{"formula": "AlCl3", "sg": "C2/m", "case": "(010) surface, ending in 2 Cl over Al, from the bulk band edges", "xc": "r2SCAN+rVV10", "ionisation energy [eV]": 9.30}
{"formula": "TiNi0.75Cu0.25Si", "sg": "Pnma, #62", "case": "substitutionally disordered alloy", "xc": "r2SCAN", "formation energy [eV/atom]": -0.79}
{"formula": "hexagonal Fe6Ge2Si(11-20) surface", "sg": "P-62m, #189", "case": "terminated by 2 Fe over Ge2Si", "xc": "r2SCAN", "work function [eV]": 4.16}
{"formula": "tetragonal CuMnO6Te(100) surface", "sg": "P4_2nm, #102", "case": "terminated by 3 O over CuMnTe", "xc": "r2SCAN", "surface energy γ [J m-2]": 1.10}
{"formula": "monoclinic Cu2HfSeTe2", "sg": "C2/m, #12", "case": "hafnium antisite on the copper site (Hf(Cu)), crystallographic site 4i, (x, y, z) = (0.05, 0, 0.16)", "xc": "r2SCAN with HSE06 band edges", "double donor level (+1/+2) above E_v [eV]": 0.12, "double donor level (+1/+2) below E_c [eV]": 0.76, "donor level (0/+1) above E_v [eV]": 0.63, "donor level (0/+1) below E_c [eV]": 0.26}
{"formula": "tetragonal Ir2NiSi (iridium nickel silicide)", "sg": "I4/mcm, #140", "case": "(110) face, terminated by 2 Ni over Ir and, on the other side, terminated by Ir over Ir2Si2", "xc": "r2SCAN", "average surface formation energy [J m-2]": 2.83, "mean direction-averaged surface stress (tensile positive) [N/m]": 1.4}
{"formula": "4H-CSi", "sg": "P6_3mc, #186", "case": "gallium substitutional on silicon complexed with hydrogen at an interstitial site (Ga(Si)–H(i))", "xc": "r2SCAN", "transition level (-2/0) above E_v [eV]": 2.16}
{"formula": "WRu3", "sg": "Pm-3m", "case": "(100) surface, ending in 2 Ru over WRu", "xc": "r2SCAN", "work function [eV]": 4.47}
{"formula": "BaPd(SO4)2", "sg": "C2/m", "case": "interstitial H, in the growth that favours it most", "xc": "r2SCAN with HSE06 band edges", "ΔE_f(q = +1) with the Fermi energy at the VBM [eV]": -0.56, "ΔE_f(q = 0) with the Fermi energy at the VBM [eV]": 1.46, "ΔE_f(q = -1) with the Fermi energy at the VBM [eV]": 4.63}
{"formula": "hexagonal La3ZnGaSe7 (lanthanum zinc gallium selenide)", "sg": "P6_3, #173", "case": "lanthanum antisite on the gallium site (La(Ga)), defect formation energy minimized over growth conditions", "xc": "r2SCAN+rVV10 with HSE06 band edges", "ΔE_f(q = 0) with the Fermi energy at the VBM [eV]": 2.45, "ΔE_f(q = -1) with the Fermi energy at the VBM [eV]": 4.32, "ΔE_f(q = -2) with the Fermi energy at the VBM [eV]": 6.12}
{"formula": "monoclinic CuFNaO4S(100) surface", "sg": "C2/c, #15", "case": "terminated by O over O and NaCuSF, from the bulk band edges", "xc": "HSE06", "ionisation energy [eV]": 8.66}
{"formula": "LiTa3O8", "sg": "C2/c", "case": "interstitial Li", "xc": "r2SCAN with HSE06 band edges", "remark": "further charges may be stable", "zero-phonon energy for hole capture at a centre of charge 0 [eV]": 4.57, "reorganization energy for hole capture by the q = 0 defect [eV]": 0.62, "average phonon energy for hole capture in charge state 0 [meV]": 91, "lower bound to the Huang-Rhys S factor for hole capture at a centre in charge state 0": 6.8, "classical hole capture barrier from the configuration coordinate diagram (initial charge 0) [eV]": 6.27, "peak emission energy E_em for hole capture at charge 0 (if radiative) [eV]": 3.95}
{"formula": "orthorhombic Ga2S3 (gallium sulfide)", "sg": "Imm2, #44", "case": "vacant gallium site (Va(Ga))", "xc": "r2SCAN with HSE06 band edges", "remark": "further charges may be stable", "transition level (-3/-1) above E_v [eV]": 1.60, "transition level (-3/-1) below E_c [eV]": 0.98}
{"formula": "orthorhombic Dy2ZnS4 (dysprosium zinc sulfide)", "sg": "Pnma, #62", "case": "sulfur self-interstitial (S(i))", "xc": "r2SCAN with HSE06 band edges", "remark": "further charges may be stable; 4f levels left out", "transition level (+2/+4) above E_v [eV]": 0.20, "transition level (+2/+4) below E_c [eV]": 3.12, "transition level (0/+2) above E_v [eV]": 0.43, "transition level (0/+2) below E_c [eV]": 2.89, "transition level (-2/0) above E_v [eV]": 2.10, "transition level (-2/0) below E_c [eV]": 1.22}
{"formula": "GaAs (gallium arsenide)", "case": "beryllium substitutional on gallium complexed with a carbon substitutional on arsenic (Be(Ga)–C(As))", "xc": "HSE06", "association energy (Fermi energy at the valence band edge, isolated defects minus complex) [eV]": -0.56, "association energy (Fermi energy at mid-gap, isolated defects minus complex) [eV]": -0.56, "association energy (Fermi energy at the conduction band edge, isolated defects minus complex) [eV]": -0.56, "association energy (neutral pair from neutral constituents, isolated defects minus complex) [eV]": -0.56}
{"formula": "Sr4V3O10", "sg": "I4/mmm", "case": "(101) surface, ending in Sr over O, Sr and O", "xc": "r2SCAN", "work function [eV]": 1.88}